amorphous phase of In-Ga-Zn-O with 2:1:3 cation stoichiometry, Ga atom (bonded to 5 O; 3.79 Å from the defect) at an O vacancy holding two H (charge 0; as two H on metals; the missing O was bonded to 1 In, 1 Ga and 2 Zn; nearest metals Ga at 1.9 Å, Zn at 2.1 Å, Zn at 2.1 Å, In at 2.4 Å and Zn at 3.3 Å) by LAK on r2SCAN geometries (remark: such values missed their lab check; a learned potential made the glass) -> ⁷¹Ga quadrupolar coupling constant C_Q 5.6 MHz
amorphous-phase InGaZnO4, Ga atom (bonded to 4 O; 3.89 Å from the defect) at interstitial H (charge +1; as a hydroxyl; nearest metals Zn at 2.3 Å, Zn at 2.3 Å, Zn at 2.5 Å, In at 2.6 Å and Ga at 2.9 Å) by r2SCAN (remark: such values missed their lab check; a learned potential made the glass) -> ⁷¹Ga quadrupolar coupling constant C_Q 14.6 MHz, asymmetry ηQ of the quadrupole coupling tensor 0.58
amorphous In-Ga-Zn oxide (In:Ga:Zn = 4:2:3), Ga atom (bonded to 4 O at 1.81 to 1.87 Å), defect-free, quenched sample 3 by HSE06 on r2SCAN geometries (remark: such values missed their lab check; a learned potential made the glass) -> ⁷¹Ga quadrupolar coupling constant C_Q 8.9 MHz
amorphous In-Ga oxide (In:Ga = 3:1), Ga atom (bonded to 4 O; 3.11 Å from the defect) at an O vacancy (charge 0; the missing O was bonded to 3 In and 1 Ga; nearest metals In at 1.9 Å, In at 2.2 Å, In at 2.5 Å, Ga at 3.1 Å and Ga at 3.5 Å) by HSE06 on r2SCAN geometries (remark: such values missed their lab check; a learned potential made the glass; it may ionize in a larger cell; includes a lasting rearrangement of the glass) -> ⁷¹Ga quadrupolar coupling constant C_Q 16.8 MHz
gallium zinc oxide (amorphous, 5 Ga per 1 Zn), Ga atom (bonded to 5 O; 2.50 Å from the defect) at an O vacancy holding two H (charge +2; as one H on metal and a hydroxyl; the missing O was bonded to 3 Ga; nearest metals Ga at 1.8 Å, Ga at 1.9 Å, Ga at 2.2 Å, Ga at 3.4 Å and Ga at 3.7 Å) by LAK on r2SCAN geometries (remark: such values missed their lab check; a learned potential made the glass) -> ⁷¹Ga quadrupolar coupling constant C_Q -20.2 MHz
amorphous phase of In-Ga-Zn-O with 5:1:6 cation stoichiometry, Ga atom (bonded to 4 O; 3.99 Å from the defect) at an O vacancy (charge 0; the missing O was bonded to 2 In and 1 Ga; nearest metals Ga at 1.5 Å, In at 1.8 Å, Zn at 3.2 Å, In at 3.3 Å and Zn at 3.4 Å) by r2SCAN (remark: such values missed their lab check; a learned potential made the glass; includes a lasting rearrangement of the glass; the sign means little, as η is near 1) -> ⁷¹Ga quadrupolar coupling constant C_Q -12.4 MHz, asymmetry ηQ of the quadrupole coupling tensor 0.98
amorphous-phase Ga2O3, Ga atom (with a share of the trapped electrons; neighbours O at 1.92, 2.04 and 2.27 Å; nearest metal Ga at 2.49 Å; 4.92 Å from the defect) at interstitial H (charge -1; as a hydroxyl; nearest metals Ga at 2.3 Å, Ga at 2.5 Å, Ga at 2.6 Å, Ga at 2.9 Å and Ga at 3.2 Å) by LAK on r2SCAN geometries (remark: such values missed their lab check; a learned potential made the glass; metals trap two of the electrons, and in HSE06 such forms are almost never as stable as charge +1; includes a lasting rearrangement of the glass) -> ⁷¹Ga quadrupolar coupling constant C_Q -38.0 MHz, asymmetry ηQ of the quadrupole coupling tensor 0.42
amorphous phase of In-Ga-Zn-O with 1:2:1 cation stoichiometry, Ga atom (bonded to 5 O; 2.99 Å from the defect) at an O vacancy holding two H (charge 0; as two H on metals; the missing O was bonded to 1 Ga and 3 Zn; nearest metals Zn at 1.7 Å, Zn at 1.9 Å, Zn at 1.9 Å, Ga at 2.4 Å and In at 3.5 Å) by LAK on r2SCAN geometries (remark: such values missed their lab check; a learned potential made the glass; includes a lasting rearrangement of the glass) -> ⁷¹Ga quadrupolar coupling constant C_Q 14.0 MHz
amorphous In-Ga oxide (In:Ga = 1:2), Ga atom (bonded to 4 O; to 5 O without the defect; 2.73 Å from the defect) at interstitial H (charge +1; as a hydroxyl; nearest metals Ga at 2.5 Å, Ga at 2.5 Å, Ga at 2.7 Å, Ga at 3.3 Å and Ga at 3.5 Å) by r2SCAN (remark: such values missed their lab check; a learned potential made the glass) -> ⁷¹Ga quadrupolar coupling constant C_Q -21.0 MHz, asymmetry ηQ of the quadrupole coupling tensor 0.80
gallium zinc oxide (amorphous, 1 Ga per 1 Zn), Ga atom (bonded to 4 O; 2.31 Å from the defect) at interstitial H (charge -1; as a hydroxyl; nearest metals Ga at 2.3 Å, Zn at 2.5 Å, Zn at 2.8 Å, Zn at 2.9 Å and Zn at 3.0 Å) by HSE06 on r2SCAN geometries (remark: such values missed their lab check; a learned potential made the glass; metals trap two of the electrons, and in HSE06 such forms are almost never as stable as charge +1; includes a lasting rearrangement of the glass; the sign means little, as η is near 1) -> ⁷¹Ga quadrupolar coupling constant C_Q -12.9 MHz
amorphous phase of In-Ga-Zn-O with 1:3:2 cation stoichiometry, Ga atom (bonded to 4 O; 3.32 Å from the defect) at an O vacancy holding two H (charge +2; as one H on metal and a hydroxyl; the missing O was bonded to 2 Ga and 1 Zn; nearest metals Ga at 1.9 Å, Ga at 2.0 Å, Zn at 2.9 Å, Ga at 3.3 Å and Ga at 3.3 Å) by HSE06 on r2SCAN geometries (remark: such values missed their lab check; a learned potential made the glass) -> ⁷¹Ga quadrupolar coupling constant C_Q 22.9 MHz
gallium zinc oxide (amorphous, 1 Ga per 2 Zn), Ga atom (bonded to 4 O; 3.66 Å from the defect) at an O vacancy holding one H (charge +1; as H on metal; the missing O was bonded to 2 Ga and 2 Zn; nearest metals Ga at 1.7 Å, Zn at 2.5 Å, Zn at 2.7 Å, Zn at 3.4 Å and Ga at 3.6 Å) by HSE06 on r2SCAN geometries (remark: such values missed their lab check; a learned potential made the glass; includes a lasting rearrangement of the glass) -> ⁷¹Ga quadrupolar coupling constant C_Q 30.9 MHz